- AlB3N2P2 [Cm]: HSE06+D3 computed minimum vertical band gap 3.061 eV, median optical transition energy E_med 7.349 eV
- CrIr3 (111) surface [Pm-3m, no. 221], 6.5 Å film: MACE-MPA-0 (machine-learned potential) surface energy σ 2.46 J m-2
- Ta5Ru (100) surface [C2/m, no. 12], 19.4 Å film: r2SCAN meta-GGA WF 4.01 eV
- MgGa12 [Im-3, no. 204], neutral magnesium vacancy defect (VMg), 52-atom cell, Mg-rich: HSE06 hybrid DFT (remark: doubtful: it includes the strain energy of another functional's geometry) formation enthalpy -0.01 eV
- Pb3SnSe4 (110) surface [P4/mmm, no. 123], 15.1 Å film: MACE-MPA-0 (machine-learned potential) surface energy σ 0.17 J m-2
- TiNb5Ni9 [Cm, no. 8]: HSE12 computed E_g 0.00 eV
- Ti4CrGe3 [I4/mcm], (101) surface, 6.6 Å film: DFT (PBEsol) (remark: doubtful) N(E) within ~0.2 eV of E_F 1.095 states/eV per atom, near-E_F spin polarization 2.09 %, maximum atom-resolved spin moment 2.046 Bohr magnetons
- Co2Hf3Ge4 [C2/m, no. 12]: PET-OMat-S (machine-learned potential) (remark: without LO-TO splitting) highest optical phonon frequency at Γ 306 1/cm